formula; case; functional; remark; result
bare Mo(110); "reaction C2F3O* → CF3* + CO* at a full inhibitor layer of CF3COOH (bound by CF3COOH → C2OF3* + O* + ½ H2; 3.9 per nm²), 1.54 nm² cell"; transition-state theory on r2SCAN+rVV10; "this method missed its lab check on layers' densities and losses; the products may lie far above their lowest places"; log10 k_r (reverse reaction, k_r in s⁻¹) at 250 °C 8.4
amorphous HfO₂ with 6.7 OH/nm²; "reaction O-H* + HfCl4 → O-HfCl3* + HCl at a full inhibitor layer of bis(dimethylamino)dimethylsilane (bound by SiMe2(NMe2)2 + H* → SiC4H12N* + C2H7N; 1.7 per nm²), 1.19 nm² cell, gas at 10 Pa"; transition-state theory on HSE06-D3(BJ)//r2SCAN+rVV10; "not checked against measurements; one patch of a glass that a learned potential made; other bonds change too; with estimated vibrations"; "log10 k_r (reverse reaction, k_r in s⁻¹) at 250 °C -4.2; E_a for desorption of the gaseous product (Arrhenius, 250 °C) 0.33 eV; decadic logarithm of the rate constant for release of the gaseous product from the surface in s⁻¹ at 250 °C 11.1"
bare Ru(0001); "reaction MoCl5 → MoCl4* + Cl* at a full inhibitor layer of (dimethylamino)trimethylsilane (bound by SiMe3(NMe2) → SiC5H14N* + ½ H2; 1.9 per nm²), less one molecule per cell,, 1.57 nm² cell, gas at 10 Pa"; transition-state theory on optB88-vdW//r2SCAN+rVV10; "not checked against measurements; its electronic state is in doubt; other bonds change too; with estimated vibrations"; log10 k_r (reverse reaction, k_r in s⁻¹) at 400 °C 7.5
clean W(110) surface; "reaction C7H5O* + H2O → benzaldehyde + OH* at a full inhibitor layer of benzaldehyde (bound by benzaldehyde → C7H5O* + ½ H2; 2.0 per nm²), 1.48 nm² cell, gas at 10 Pa"; transition-state theory on rev-vdW-DF2//r2SCAN+rVV10; r2SCAN+rVV10 missed its lab check on layers' densities and losses; "log10 k_r (reverse reaction, k_r in s⁻¹) at 250 °C 1.7; E_a for desorption of the gaseous product (Arrhenius, 250 °C) 4.37 eV; decadic logarithm of the rate constant for release of the gaseous product from the surface in s⁻¹ at 250 °C -21.3; base-10 logarithm of the reactive sticking coefficient, 250 °C -26.7"
pristine TiN(100); "reaction [C5H7O2]* + Mo(C6H6)2 → [C5H7O2]Mo(C6H6)* + C6H6 at a full inhibitor layer of acetylacetone (enol) (bound by Hacac → C5H7O2* + ½ H2; 3.4 per nm²), less one molecule per cell,, 1.78 nm² cell, gas at 10 Pa"; transition-state theory on optB88-vdW//r2SCAN+rVV10; "not checked against measurements; from a constrained structure, not a true saddle; the top may be a constrained point on the way into the layer; with estimated vibrations"; log10 k_r (reverse reaction, k_r in s⁻¹) at 250 °C 3.4